β-Si3N4 [P63/m], interstitial Ta, charge +2, spin 3/2, about S6 symmetry, nucleus: N with 3 Si at 1.72 to 1.74 Å, 3.28 Å from the atom with the most spin, mean of 6 alike by DD-PBE0 on HSE06 geometries → isotropic ¹⁴N hfcc 1.57 MHz, axial part b of the ¹⁴N hyperfine interaction (A∥ = a_iso + 2b) 0.46 MHz, ¹⁴N quadrupole coupling constant e²qQ/h -2.30 MHz, ∫(ρ↑ − ρ↓) dV over the atom's Voronoi cell 0.035 electrons